compound & case & theory & remark & result \\
\hline
thermal ALD of TiAl on Al-terminated γ-TiAl(110) from Ti(N(CH3)2)3Cp, then Al(CH3)3, then H2 & doses: 10 Pa for 2 s then 100 Pa for 10 s then 100 Pa for 10 s, with 5 s purges & a mean-field microkinetic model on RPBE//rev-vdW-DF2 (worse than guessing on published processes) & this model missed its lab check; the model has no sink for the precursor's carbon, so any that stays limits growth; no growth of TiAl, with solid C favoured; that may be false, as this functional puts deposition too far uphill; not yet steady & net Al growth per cycle (300 °C) 0.00 atoms/nm²; net Ti growth per cycle (300 °C) 0.00 atoms/nm² \\
thermal ALD of Al3Ta on Al-terminated Al3Ta(110) from Ta(N(CH3)2)5, then Al(CH3)3, then H2 & doses: 10 Pa for 2 s then 100 Pa for 10 s then 100 Pa for 10 s, with 5 s purges & a mean-field microkinetic model on RPBE//rev-vdW-DF2 (worse than guessing on published processes) & this model missed its lab check; the model has no sink for the precursor's carbon, so any that stays limits growth; saturation is unsure, as dense layers rebuild the surface; no growth of Al3Ta; that may be false, as this functional puts deposition too far uphill; the co-reactant alone keeps depositing its own metal; not yet steady & net Al growth per cycle (300 °C) 0.27 atoms/nm²; net Ta growth per cycle (300 °C) 0.00 atoms/nm² \\
thermal ALD of CoAl on Al/Co-terminated CoAl(110) from Co(iPr-dad)2, then AlH3(N(CH3)3) & doses: 10 Pa for 2 s then 100 Pa for 10 s, with 5 s purges, iPr-dad: 1,4-diisopropyl-1,4-diazabutadiene & a mean-field microkinetic model on r²SCAN+rVV10//rev-vdW-DF2 (worse than guessing on published processes) & this model missed its lab check; the model has no sink for the precursor's carbon, so any that stays limits growth; the slab's lower magnetic state isn't used; the cycles deposit an excess of the co-reactant's metal, with solid AlN favoured; the co-reactant alone keeps depositing its own metal & net Al growth per cycle (100 °C) 46000 atoms/nm²; net Co growth per cycle (100 °C) 0.00 atoms/nm²; net Al growth per cycle (200 °C) 4.3e+06 atoms/nm²; net Co growth per cycle (200 °C) 0.00 atoms/nm²; net Al growth per cycle (300 °C) 17000 atoms/nm²; net Co growth per cycle (300 °C) 0.040 atoms/nm² \\